DFT results

| Compound | Case | Theory | Remark | Defect level (+3/+1) above EV of a-Al2O3 [eV] |
|---|---|---|---|---|
| oxygen vacancy with incorporated hydrogen near the interface between amorphous Al2O3 and the amorphous SiO2 beneath it | 1.2 Å into the amorphous Al2O3 from interface 2 | HSE06 hybrid DFT | one site in one model; the passivant doesn't stay bonded at the defect; includes a wider rearrangement of the stack; an unsure charge correction; this method missed its lab check | 2.36 |